DFT results

Calculations on a Bi atom occupying an Ir lattice site in Cu3Au-type Ir3Nb (1 in every 24 substituted) with r2SCAN+SOC yield a density of electronic states g(E) within roughly 0.4 eV on either side of the Fermi level of 0.400 states/eV per atom.
Calculations on a neutral Ca vacancy in Ca2PdAl3 [R-3m] (24-atom cell) with HSE06 hybrid DFT yield a density of electronic states g(E) within roughly 0.4 eV on either side of the Fermi level of 0.387 states/eV per atom.
Calculations on Cd_Ga (site 1 of 3) in Mg2CuGa8 [Cmmm, #65] (1 of 24 replaced) with r2SCAN meta-GGA yield a ΔE_sub of 0.07 eV.
With r2SCAN meta-GGA, we obtain for Zn_Cu (next to 8 Al, 1 Cu and 5 Ir) in Ir2Ni3Cu3Al8 [P4mm, #99] (1 of 6 replaced) a length of lattice vector a of 4.125 Å, a lattice constant c of 12.00 Å, a ⟨d⟩ from the doped site to its 14 NNs of 2.776 Å and a ΔV_atom/V_atom of 0.603 %.
With r2SCAN meta-GGA, we obtain for Bi substituting for Sn (site 1 of 2) in Ba4Sn3O10 [I4/mmm] (1 in 6) (remark: doubtful) a net magnetic moment of the simulation cell (spin only) of 0.375 Bohr magnetons and a largest single-site spin moment (m_max) of 0.064 Bohr magnetons.
With DFT (PBEsol), we obtain for Sb_P (site 3 of 3) in In6GaP7 [R3, #146] (1 of 14 replaced) a calculated max. energy gap near E_F of 0.546 eV and a calculated energy gap between occupied and unoccupied states of 0.546 eV.
Calculations on the (100) surface of ordered Mg0.5Hg0.25Zn0.25Se [I-42m, #121] (film thickness 11.9 Å) with HSE06 hybrid DFT yield a calculated energy gap of 2.21 eV.
Calculations on I substituting for Se in V2Se [P4/nmm] (1 in 8) with TM yield a density of electronic states g(E) within roughly 0.4 eV on either side of the Fermi level of 0.813 states/eV per atom.